DFT results

According to r²SCAN with HSE06 band edges, orthorhombic ordered Hg<sub>0.5</sub>Zn<sub>0.5</sub>S (space group Pmn2<sub>1</sub>) has a p-type limit of E<sub>F</sub> − E<sub>V</sub> of -0.13 eV and a depth of the n-type pinning level below E<sub>C</sub> of -0.15 eV.
At the r²SCAN with HSE06 band edges level, monoclinic Na<sub>2</sub>Cu<sub>2</sub>ZrS<sub>4</sub> (space group C2/m) (remark: only lower bounds) shows a p-type limit of E<sub>F</sub> − E<sub>V</sub> of -0.51 eV and a depth of the n-type pinning level below E<sub>C</sub> of -0.01 eV.
According to r²SCAN with HSE06 band edges, orthorhombic Ca<sub>2</sub>ZrO<sub>4</sub> (space group Pbam) (remark: only lower bounds) has a p-type limit of E<sub>F</sub> − E<sub>V</sub> of 1.57 eV and a depth of the n-type pinning level below E<sub>C</sub> of 0.33 eV.
At the r²SCAN with HSE06 band edges level, huntite-type HoAl<sub>3</sub>(BO<sub>3</sub>)<sub>4</sub> (remark: only lower bounds) shows a p-type limit of E<sub>F</sub> − E<sub>V</sub> of 1.18 eV and a depth of the n-type pinning level below E<sub>C</sub> of 1.93 eV.
According to r²SCAN with HSE06 band edges, double perovskite Ba2MgWO6 (space group Fm-3m) (remark: only lower bounds) has a p-type limit of E<sub>F</sub> − E<sub>V</sub> of 1.23 eV and a depth of the n-type pinning level below E<sub>C</sub> of -0.14 eV.
At the r²SCAN with HSE06 band edges level, Sr2LaGaO5 (space group Fmmm) shows a p-type limit of E<sub>F</sub> − E<sub>V</sub> of 1.34 eV and a depth of the n-type pinning level below E<sub>C</sub> of 2.20 eV.
According to r²SCAN with HSE06 band edges, tetragonal YBi(PO<sub>4</sub>)<sub>2</sub> (space group I-4m2) has a p-type limit of E<sub>F</sub> − E<sub>V</sub> of 0.76 eV and a depth of the n-type pinning level below E<sub>C</sub> of 2.50 eV.
At the r²SCAN with HSE06 band edges level, orthorhombic CoSbS<sub>3</sub> (space group Pnma) (remark: only lower bounds) shows a p-type limit of E<sub>F</sub> − E<sub>V</sub> of 0.20 eV and a depth of the n-type pinning level below E<sub>C</sub> of 0.15 eV.